r2SCAN+rVV10 run on adsorbate-free GaAs(001) with the c(4×4)α structure, neutral Sb atom on As's site, cell cross-section 1.28 nm² parallel to the surface (remark: this method missed its lab check) finished: segregation energy from the eighth atomic layer to the top atomic layer (negative if favourable) = -0.72 eV, segregation energy from the eighth atomic layer to the second atomic layer (a fourfold site) (negative if favourable) = -0.11 eV, segregation energy from the eighth atomic layer to the second atomic layer (a fourfold site next to two anions) (negative if favourable) = -0.44 eV, segregation energy from the eighth atomic layer to the second atomic layer (a threefold site) (negative if favourable) = -0.35 eV, segregation energy from the eighth atomic layer to the second atomic layer (a threefold site next to one anion) (negative if favourable) = -0.51 eV, segregation energy from the eighth atomic layer to the fourth atomic layer (negative if favourable) = -0.13 eV
r2SCAN+rVV10 run on H-covered diamond(111), neutral Sn atom on C's site, calculated in a cell of 0.88 square nanometers (remark: this method missed its lab check; includes a rearrangement of the surface) finished: segregation energy from the eighth atomic layer to the top atomic layer (negative if favourable) = -6.86 eV, segregation energy from the eighth atomic layer to the second atomic layer (negative if favourable) = -4.37 eV, segregation energy from the eighth atomic layer to the third atomic layer (negative if favourable) = -1.80 eV, segregation energy from the eighth atomic layer to the fourth atomic layer (negative if favourable) = -0.32 eV